DFT results

According to PBEsol, La2Pt3AgSi4 (P-4m2, No. 115) has an enthalpy of formation of -1.02 eV atom⁻¹.
According to LDA, ZrSnSe4 (P2/c, No. 13) (remark: doubtful: it includes the strain energy of another functional's geometry) has an enthalpy of formation of -0.77 eV atom⁻¹.
According to MACE-MPA-0 (machine-learned potential), AuCoS2 (P2/c, No. 13) has an enthalpy of formation of -0.26 eV atom⁻¹.
According to WC, Ta2Al (I4/mcm) (remark: doubtful: it includes the strain energy of another functional's geometry) has an enthalpy of formation of -0.13 eV atom⁻¹. Experimentally, Ta2Al (P42/mnm) has a formation enthalpy of -34.2 kJ/mol (298 K, Knudsen effusion mass spectrometry).
At the SevenNet-0 (machine-learned potential) level, RhAgTe4 (P2/m, No. 10) shows an enthalpy of formation of -0.25 eV atom⁻¹.
At the r2SCAN+D4 level, Bi4Se3SCl4 (Pm, No. 6) shows an enthalpy of formation of -0.81 eV atom⁻¹.
At the PBEsol level, Au4Cu5Zn (C2/m) shows an enthalpy of formation of -0.08 eV atom⁻¹.
According to PBEsol, La6C2BiSb (Fm-3m, No. 225) has an enthalpy of formation of -0.55 eV atom⁻¹.
At the r²SCAN level, Ti2Co3Ni4Al5 (P4mm, No. 99) shows an enthalpy of formation of -0.54 eV atom⁻¹.
At the r²SCAN level, Ta3W3Si2Ge (P-62m, No. 189) shows an enthalpy of formation of -0.29 eV atom⁻¹.
At the LDA level, IrRh2Ni5 (I4/mmm, No. 139) (remark: doubtful: it includes the strain energy of another functional's geometry) shows an enthalpy of formation of 0.10 eV atom⁻¹.
At the WC level, AlGaS2Se (Cc, No. 9) (remark: doubtful: it includes the strain energy of another functional's geometry) shows an enthalpy of formation of -0.82 eV atom⁻¹.
According to HSE06, MgCdSn8Te10 (P4/m, No. 83) (remark: doubtful: it includes the strain energy of another functional's geometry) has an enthalpy of formation of -0.34 eV atom⁻¹.
According to SevenNet-0 (machine-learned potential), MgYTl (P-62m, No. 189) has an enthalpy of formation of -0.35 eV atom⁻¹.
According to N12, Zr6Al2P (P-62m, No. 189) has an enthalpy of formation of -0.68 eV atom⁻¹.
At the PBEsol level, Ti2TaMo3 (P3m1, No. 156) shows an enthalpy of formation of -0.09 eV atom⁻¹.